DFT results

Calculations on an O atom (bonded to 1 In and 2 Ga; 2.08 Å from the defect) at interstitial H (charge -1; as a hydroxyl; nearest metals Ga at 2.4 Å, In at 2.7 Å, Ga at 2.7 Å, In at 2.9 Å and Ga at 3.2 Å) in amorphous InGaZnO4 (cooled at 3 K/ps) with LAK on r2SCAN geometries (remark: such values missed their lab check; a learned potential made the glass; it may ionize in a larger cell; metals trap two of the electrons, and in HSE06 such forms are almost never as stable as charge +1) yield a quadrupole coupling C_Q of ¹⁷O of 4.38 MHz.
With transition-state theory on r2SCAN+rVV10, we obtain for the etch step (*O)3SiF + HCOOH(g) → (*O)2SiF(OCHO) + *OH (HCOOH breaking the Si-O back bond) on SiO₂ (amorphous, OH surface density 4.1/nm²) (at the Si that starts bonded to F at 1.59, O at 1.60, O at 1.61 and O at 1.63 Å, whose 1.63 Å bond breaks, 1.45 nm² cell) (remark: this method missed its lab check on barriers; one patch of a glass that a learned potential made; one site of one small amorphous model; the reference surface relaxed to a lower form; the surface is metastable, as it has a lower form) a log10 of the rate of crossing the barrier in s⁻¹ (from the gas at 1 Torr, per free site, 250 °C) of -2.8, a log10 of the rate of crossing the barrier in s⁻¹ (from the gas at 1 Torr, per free site, 600 °C) of -1.5, a log10 of the rate constant of crossing the barrier in s⁻¹ (from the adsorbed state, 25 °C) of -6.9, a log10 of the rate constant of crossing the barrier in s⁻¹ (from the adsorbed state, 250 °C) of 1.1 and a log10 of the rate constant of crossing the barrier in s⁻¹ (from the adsorbed state, 600 °C) of 5.3.
With HSE06 on r2SCAN+rVV10 geometries, we obtain for the zinc-blende phase of GaN in which beryllium substitutes for 8.33% of the cations and oxygen for 8.33% of the anions (stress-free, one quasi-random Ga44Be4N44O4 cell) (remark: not checked against measurements) a highest filled level relative to the wurtzite phase's (aligned at the anions) of 0.02 eV and a lowest empty level relative to the wurtzite phase's (aligned at the anions) of -0.16 eV.
Calculations on CH₃CH₂CH₃ on Mo(110) with r2SCAN+rVV10//rev-vdW-DF2 (remark: the same calculation in rev-vdW-DF2 missed its lab check) yield an adsorption energy (negative if bound) of -0.46 eV and a formation energy (against CH4(g) and H2(g)) of 1.05 eV.
Calculations on OH adsorbed on 4H-SiC(0001), with one OH on each top Si atom (coverage 1.02 per nm², intact) with RPBE-D3//r2SCAN+rVV10 (remark: not checked against measurements; a self-trapped state could be lower; the gap nearly closes, so it's sensitive to the cell and method; an idealized termination; at best metastable, as a reacted form is lower in r2SCAN+rVV10) yield an adsorption energy (negative if bound) of -0.50 eV.
Calculations on a C atom (in C2H3O2; bonded to 2 O and C) of reacted acetic acid (split into C2H3O2 (on Hf) and H (on O)) on HfO₂(001) (monoclinic, hydroxylated, bridging OH at 7.6 nm⁻²) (coverage 0.95 per nm²) with HSE06 ΔSCF on r2SCAN+rVV10 geometries (remark: not checked against measurements; other products may be lower; less sure, as electrons probably drifted into a level that the hole pulls down) yield a core-level C 1s binding-energy shift (relative to C bonded to 2 O and C in gaseous AcOH) of -1.60 eV.
With r2SCAN ΔSCF on r2SCAN+rVV10 geometries, we obtain for a Hf atom (bonded to 4 Cl, and to 3 O of the surface) of intact adsorbed HfCl4 on OH/H₂O-terminated AlN(0001) (3:1, one adsorbate on each top Al atom) (coverage 1.00 per nm²) (remark: not checked against measurements; the slab has an unscreened polarization field; the surface is metastable, as it has a lower form; at best metastable, as a reacted form is lower; a bond of the surface opens; less sure for a transition metal in a compound) a core-level Hf 4f7/2 binding-energy shift (relative to Hf bonded to 4 Cl in gaseous HfCl4) of -2.39 eV, an initial-state part of the Hf 4f7/2 shift (relative to Hf bonded to 4 Cl in gaseous HfCl4) of -1.27 eV and a final-state (screening) part of the Hf 4f7/2 shift (relative to Hf bonded to 4 Cl in gaseous HfCl4) of -1.12 eV.
With LAK + Landauer transport, we obtain for the W-decorated (20-21)[1-210] symmetric tilt grain boundary in hcp Ru (substituting for Ru, 1.39 solute atoms per nm²) (remark: the same calculation in r2SCAN missed its lab check on pure metals' clean boundaries; may not be converged) a specific resistance added to the clean boundary's of 0.059 fΩ m², a specific resistance of 0.525 fΩ m², a mean electron reflection probability of 44.1 % and a Landauer conductance per area of 0.8407 ×10¹⁵ S/m².
With r2SCAN meta-GGA, we obtain for elemental silicon (Si) (space group Fd-3m) (in shear on (110) along [1-10], other stresses relaxed) a lowest phonon frequency (over a small supercell's wavevectors without the translations, negative if imaginary, at 28% shear strain) of 3.51 THz.
Calculations on polar orthorhombic (Pca2_1) ZrO₂, Al on 6.25% of cation sites, Ce on 3.12% of cation sites, compensating O vacancies on 1.56% of O sites (stress-free, one quasi-random Zr29Al2CeO63 cell, single domain, axis 1 the long one and 3 along the polarization as counted from fluorite) with HSE06 hybrid DFT (remark: not checked against measurements) yield a piezoelectric constant d33 of -1.9 pm/V, a piezoelectric constant d31 of -3.7 pm/V, a piezoelectric constant d32 of -2.3 pm/V, a piezoelectric constant d15 of -3.7 pm/V, a piezoelectric constant d24 of 9.9 pm/V and a piezoelectric constant d33,f of a clamped film (along c) of -3.55 pm/V.
With HSE06 on r2SCAN geometries, we obtain for an O atom (bonded to 4 In at 2.11 to 2.21 Å) (the higher in coupling of 2 such) in a-In₂O₃ (defect-free, quenched sample 2) (remark: such values missed their lab check; a learned potential made the glass) a quadrupole coupling C_Q of ¹⁷O of 2.10 MHz.
With r2SCAN meta-GGA, we obtain for Li₂CdPb (space group F-43m) (r2SCAN structure) (remark: the lattice has imaginary phonons at 295 K in one or more functionals) a ballistic conductance per area (across the (001) plane) of 0.149 ×10¹⁵ S/m², a ballistic conductance per area (across the (110) plane) of 0.143 ×10¹⁵ S/m² and a ballistic conductance per area (across the (111) plane) of 0.141 ×10¹⁵ S/m².